Calculated properties

| Formula | Symmetry | Case | Theory | Remark | Result |
|---|---|---|---|---|---|
| one nitrogen atom introduced into the amorphous Al60Ti40 structure | - | in one cell, at the highest saddle of the easiest endless path, with nearby atoms Al 1.86, Al 1.92, Ti 1.97, Ti 2.00, Ti 2.49 Å away | r²SCAN | a learned potential made the glass | Bader charge of N -2.19 e; rough partial volume of N 6.9 Å³; change in the cell's magnetic moment on adding N 0.92 μB; largest displacement of a host atom (one of Al) 0.68 Å |
| unsupported 5-cation-layer Hf0.5Zr0.5O2 (111) slab cleaved from the centrosymmetric orthorhombic Pbcn phase | - | indexed on a 4.9 × 5.7 × 5.2 Å cell, Hf and Zr in alternate planes, with 2 × (O replaced by NH) on each face per 48 Å² cell | r2SCAN+rVV10 | not checked against measurements; it may have no barrier to the lower form; sensitive to the arrangement of H; only metastable | magnitude of the difference between its faces' vacuum levels 0.13 eV |
| α-cristobalite SiO2(101) with 4.9 single silanols per nm² | - | band of the bend of OH bonded to Si (the highest in wavenumber of 3 such; one mode per cell) at the reacting site before the step Sn-O-H* + HfCl4 → Sn-O-HfCl3* + HCl (earlier: SnCl4 binds at O-H and loses Cl as HCl, then H2O replaces the grafted group's Cl with OH, releasing HCl (three times)), 1.6 nm² cell | GGA-PBEsol | such values missed their lab check in r2SCAN+rVV10 | harmonic wavenumber 1120 cm-1 |
| *Hf(NH3)Cl2 → *Hf(NH3)Cl + *Cl on the Hf/N-terminated HfN(100) facet | - | - | harmonic transition-state theory on r2SCAN+rVV10//rev-vdW-DF2 | the same calculation in rev-vdW-DF2 missed its lab check on barriers | log10 of the forward rate constant in s⁻¹ (200 °C) 2.4; log10 of the forward rate constant in s⁻¹ (300 °C) 4.1; log10 of the forward rate constant in s⁻¹ (400 °C) 5.4 |
| clean Si(100)-p(2×2) with buckled dimers | - | C atom (bonded to 3 H and C; one of 9 alike) of intact adsorbed Ta(NtBu)(NEt2)3, coverage 0.42 per nm² | r2SCAN ΔSCF on r2SCAN+rVV10 geometries | its lab check passed, but had no case like this; at best metastable, as a reacted form is lower | core-level C 1s binding energy (from the vacuum level of the adsorbate-free surface, calibrated to one measured line) 290.29 eV |
| gas-phase ligand exchange between Mo(CH3)3F3 and Al(CH3)3 to form Mo(CH3)4F2 and Al(CH3)2F | - | - | PW6B95-D3(BJ)//ωB97X-D3(BJ) | not checked against measurements | transition-state enthalpy at 298 K (relative to the separated reactants, singlet path, step 2 of 2) -90.4 kJ/mol |
| Ru | P63/mmc | beryllium diffusing by the vacancy mechanism, on Ru's site, paired with a vacancy of Ru | optB86b-vdW on r2SCAN geometries | the same calculation in r2SCAN missed its lab check on differences between solutes | activation energy of diffusion with equilibrium vacancies 4.33 eV; activation energy of diffusion at a fixed vacancy concentration 1.40 eV |
| an antiparallel bilayer of GaSe-type AlSe sliding from AbbA BaaB to AbbA CbbC stacking | - | sites lettered from the bottom, anions in capitals | optB86b-vdW | not checked against measurements; sensitive to the choice of valence shells | interlayer binding energy (in AbbA CbbC stacking) 18.78 meV/Å²; sliding barrier (out of AbbA CbbC stacking) 12.74 meV per unit cell; sliding barrier per area (out of AbbA CbbC stacking) 1.046 meV/Å²; sliding barrier (out of AbbA BaaB stacking) 12.67 meV per unit cell; peak interlayer shear stress (out of AbbA CbbC stacking) 249 MPa |
| amorphous Ga-Zn-O with Ga:Zn = 1:1 | - | Zn atom (bonded to 4 O; 3.43 Å from the defect) at interstitial H (charge -1; as H on metal; nearest metals Ga at 1.6 Å, Ga at 2.5 Å, Zn at 2.7 Å, Ga at 2.8 Å and Zn at 3.0 Å) | r²SCAN | such values missed their lab check; a learned potential made the glass; usually not the lowest form at this charge; includes a lasting rearrangement of the glass | quadrupole coupling C_Q of ⁶⁷Zn 22.2 MHz; field-gradient asymmetry η 0.65 |
| transition state of the gas-phase ligand exchange TaH3Cp2 + Zn(C2H5)2 → TaH2(C2H5)Cp2 + ZnH(C2H5) | - | singlet path | ωB97X-D3(BJ) | - | Zn-H distance (forming bond) 1.72 Å; Zn-H Mayer bond order (forming bond) 0.44 |
| reaction Al(N(CH3)2)2(Me-amd)* → Al(N(CH3)2)(Me-amd)* + N(CH3)2* on Al-terminated Ni2Al3(10-11) | - | Me-amd: N,N'-dimethylacetamidinate | rev-vdW-DF2 | the barrier may be far too high, as the path may not begin at the reactant's lowest pose | Al-N distance in the transition state (breaking bond) 3.02 Å; magnitude of the transition state's imaginary frequency (rigid slab) 127 cm-1; net Bader charge on the adsorbate in the transition state -1.11 e; zero-point correction to the forward barrier -0.04 eV |
| O vacancy near the interfaces of Hf0.5Zr0.5O2 over SiO2 on Si(001) | - | 0.9 Å into the amorphous SiO2 from interface 2, the first interface of SiO2 with Hf0.5Zr0.5O2, at a site bonded to 1 Si + 1 Zr | HSE | one site in one model; one charge is only metastable; includes a wider rearrangement of the stack; this method missed its lab check | transition level above valence band of Si (+2/+1) 3.57 eV; transition level below conduction band of Si (+2/+1) -2.45 eV; transition level above valence band of amorphous SiO2 (+2/+1) 7.12 eV; transition level below conduction band of amorphous SiO2 (+2/+1) 0.35 eV; transition level above valence band of amorphous Hf0.5Zr0.5O2 (+2/+1) 6.68 eV; transition level below conduction band of amorphous Hf0.5Zr0.5O2 (+2/+1) -1.37 eV |
| amorphous In-Ga oxide (In:Ga = 1:1) | - | In atom (bonded to 5 O; 3.71 Å from the defect) at an O vacancy (charge +2; the missing O was bonded to 1 In and 2 Ga; nearest metals Ga at 1.8 Å, In at 1.9 Å, Ga at 2.9 Å, Ga at 3.2 Å and In at 3.7 Å) | r²SCAN | not checked against measurements; a learned potential made the glass; without the cell's charged background, about 0.2 eV higher per unit of positive charge; with the core hole its sign may differ | initial-state In 1s binding-energy shift (relative to its element's mean in the defect-free film) 0.02 eV; initial-state In 1s binding-energy shift (relative to the same atom without the defect) 0.21 eV |
| TDMAHf adsorbed on clean GaP(110) | - | coverage 0.80 per nm², intact | r2SCAN+rVV10 | - | shortest bond from adsorbate Hf to surface P 2.87 Å; shortest bond from adsorbate N to surface Ga 2.02 Å; largest change in Hf-N bond length on adsorption 0.315 Å; largest change in C-N bond length on adsorption 0.043 Å; largest change in C-H bond length on adsorption -0.012 Å |
| bare MgO(100) surface | - | ligand transfer O* + PF5 → O-PF4* + F*, which hands F to a top Mg atom (originally bonded to 5 O), 1.41 nm² cell | r2SCAN+rVV10 | the saddle covers only part of the step; the saddle may be that of another motion | Bader charge of the reacting Mg atom at the transition state 1.76 e; Bader charge of the reacting O atom at the transition state -1.67 e; Bader charge of the reacting P atom at the transition state 3.97 e; Bader charge of the reacting F atom at the transition state -0.91 e |
| gaseous Hf(NMe2)3(SMe)⁺ | - | doublet, cation of: tris(dimethylamido)(methanethiolato)hafnium | ωB97X-D3(BJ) | - | largest N-Hf-S angle 116 degrees |
| interstitial H in the near-interface region of the HfO2/GaN(0001) system | - | 4.6 Å into the amorphous HfO2 from interface 2, the N face, (000-1), of GaN against HfO2, bonded to 1 O at charge +1, bonded to 3 Hf at charge -1 | HSE | one site in one model | net spin moment (charge state +1) 0.00 μB; length of the H atom's shortest bond, to O (charge state +1) 0.963 Å; intrinsic atomic orbital (IAO) charge of the H atom (charge state +1) 0.39 e |
| Ge | Fd-3m | ordered alloy with P on 1 of 16 Ge sites, neutral Ge15P cell of symmetry R3m, in tension along [111], other stresses relaxed | r²SCAN | on a k-mesh that may miss the band edges | calculated band gap (from the highest filled to the lowest empty level, so zero if the guest adds carriers, at 0% tensile strain) 0.00 eV; calculated band gap (from the highest filled to the lowest empty level, so zero if the guest adds carriers, at 1% tensile strain) 0.00 eV; calculated band gap (from the highest filled to the lowest empty level, so zero if the guest adds carriers, at 2.5% tensile strain) 0.00 eV; calculated band gap (from the highest filled to the lowest empty level, so zero if the guest adds carriers, at 5% tensile strain) 0.00 eV; calculated band gap (from the highest filled to the lowest empty level, so zero if the guest adds carriers, at 7.5% tensile strain) 0.00 eV; calculated band gap (from the highest filled to the lowest empty level, so zero if the guest adds carriers, at 10% tensile strain) 0.00 eV |
| gaseous [Al(NMe2)3]2 | - | name: tris(dimethylamido)aluminium dimer | binary-encounter-Bethe (BEB) theory on G0W0 levels//ωB97X-D3(BJ) | not checked against measurements | total electron-impact ionization cross section at 50 eV 55.8 Å²; total electron-impact ionization cross section at 70 eV 58.7 Å²; total electron-impact ionization cross section at 100 eV 56.7 Å²; total electron-impact ionization cross section at 200 eV 44.6 Å²; total electron-impact ionization cross section at 500 eV 25.9 Å²; total electron-impact ionization cross section at 1000 eV 15.6 Å² |
| bare zinc-blende ZnS(110) | - | C atom (bonded to 3 H and N; one of 2 alike) of intact adsorbed SiMe3(NMe2), coverage 0.82 per nm² | HSE06 ΔSCF on r2SCAN+rVV10 geometries | its lab check passed, but had no case like this | core-level C 1s binding energy (from the vacuum level of the adsorbate-free surface, calibrated to one measured line) 290.96 eV |
| bare CaO(100) surface | - | reaction Ca* + TiF4(g) → [1 Ti in Ca's place, with 2 F adsorbed]* + CaF2(g) at a top Ca atom (originally bonded to 5 O), 1.37 nm² cell | RPBE//r2SCAN+rVV10 | not checked against measurements | reaction energy of the conversion -0.19 eV |
| bare AlN(10-10) surface | - | Co atom (in C12H10Co2O6; bonded to 6 C) of reacted dicobalt hexacarbonyl tert-butylacetylene (rearranged), coverage 0.59 per nm² | r2SCAN ΔSCF on r2SCAN+rVV10 geometries | its lab check passed, but had no case like this; its calibration, in a metal, may not carry over; other products may be lower; less sure, as electrons probably drifted into a level that the hole pulls down; less sure for a transition metal in a compound | core-level Co 2p3/2 binding energy (from the vacuum level of the adsorbate-free surface, calibrated to one measured line) 785.89 eV |
| an O vacancy with added 2 H near the interface of amorphous Al2O3 on β-Ga2O3(-201) | - | 3.1 Å into the amorphous Al2O3 from interface 1 | HSE | one site in one model; a lower structure may be missing; its depth differs with its charge; not checked against measurements | binding energy (positive if bound) relative to 2 free H atoms (charge +2 before and after) 4.74 eV; binding energy (positive if bound) relative to 2 free H atoms (Fermi level at the CBM of β-Ga2O3) 4.74 eV |
| Pd vacancy on the Si-terminated (100) surface of MnP-type PdSi | - | ideal cut | r2SCAN + transition-state theory with r2SCAN vibrations | this method missed its lab check on pure metals' adatoms; its lowest form is Si vacancy plus Si on Pd's site; another, rearranged cut of this plane is lower; this ideal face wouldn't be stable in equilibrium | log10 of the defect's own diffusion coefficient in cm²/s at 300 °C (across [010]) -13.5 |
| indium on the hafnium site near the interface of a-HfO2 on a-InGa3Zn2O8 | - | 2.2 Å into the amorphous HfO2 from interface 2, at a site bonded to 6 O | HISS | one site in one model; a metastable level in HSE06; involves a charge at which the stack's own anions bond to each other; the same calculation in HSE06 missed its lab check | transition level above valence band of amorphous InGa3Zn2O8 (+1/0) 1.95 eV |
| amorphous In-Ga-O with In:Ga = 1:2 | - | O atom (bonded to 2 Ga; 3.56 Å from the defect) at an O vacancy (charge 0; the missing O was bonded to 2 In and 1 Ga; nearest metals Ga at 1.5 Å, In at 1.8 Å, In at 2.3 Å, Ga at 3.4 Å and Ga at 3.4 Å) | r²SCAN | not checked against measurements; a learned potential made the glass; with the core hole its sign may differ | initial-state O 1s binding-energy shift (relative to its element's mean in the defect-free film) -0.92 eV; initial-state O 1s binding-energy shift (relative to the same atom without the defect) 0.05 eV |
| homogeneous gas reaction AlH(CH3)2 + Br → AlH(CH2)(CH3) + HBr (abstraction by Br) | - | - | CCSD(T)//ωB97X-D3(BJ) | the same calculation in ωB97M-V missed its lab check on activation energies; the saddle lies below the separated products; its basis overbinds saddles with such heavy atoms, so the barrier is probably too low | activation enthalpy at 298 K (from separated reactants, doublet path) 24.9 kJ/mol |
| bixbyite In2O3 | - | cobalt on the indium site (CoIn), on the In site with 6 O neighbours at a mean 2.18 Å, net spin 4 μB at charge 0 and 3 μB at charge -1 | r²SCAN | the spin is unsure; a lower electronic state was found; one charge would lose its carrier to a band; from an extrapolated curve; such values missed their lab check | relaxation energy (charge -1, from the geometry of charge 0) 0.61 eV; Huang Rhys factor (charge -1, from the geometry of charge 0) 11 |
| NbAl3 | I4/mmm | In migration by the vacancy mechanism, on Al's site, paired with a vacancy of Al, rich limits set by the pure elements or spontaneous vacancies, ignoring other compounds | optB86b-vdW on r2SCAN geometries | the same calculation in r2SCAN missed its lab check; diffusion in real samples may be far faster | activation energy of diffusion with equilibrium vacancies (Nb-rich) 2.30 eV; activation energy of diffusion with equilibrium vacancies (Al-rich) 2.86 eV |
| amorphous In-Zn-O with In:Zn = 1:3 | - | O atom (bonded to 4 Zn; 2.97 Å from the defect) at an O vacancy (charge 0; the missing O was bonded to 4 Zn; nearest metals Zn at 1.2 Å, Zn at 1.5 Å, Zn at 2.6 Å, Zn at 3.0 Å and Zn at 3.0 Å) | LAK on r2SCAN geometries | such values missed their lab check; a learned potential made the glass; it may ionize in a larger cell; includes a lasting rearrangement of the glass | quadrupole coupling C_Q of ¹⁷O -2.28 MHz |
| zinc-blende SiGe | F-43m | Ni on Si's site, an ordered alloy, charge -2, spin 1, about C3v symmetry | r2SCAN on HSE06 geometries | - | net spin on all the Ge atoms 0.55 electrons; net spin on all the Ni atoms 1.05 electrons; net spin on all the Si atoms 0.39 electrons |
| amorphous mixed oxide of indium, gallium and zinc in the atomic proportions 10:1:1 | - | Ga atom (bonded to 4 O; 3.82 Å from the defect) at an O vacancy with one H 2.3 Å away (charge -1; as H on metal; the missing O was bonded to 3 In; the metals nearest to the vacant site are In at 1.5 Å, In at 1.9 Å, In at 2.3 Å, In at 3.1 Å and In at 3.5 Å) | LAK on r2SCAN geometries | such values missed their lab check; a learned potential made the glass; it may ionize in a larger cell; metals trap two of the electrons, and in HSE06 such forms are almost never as stable as charge +1 | quadrupole coupling C_Q of ⁷¹Ga 13.6 MHz |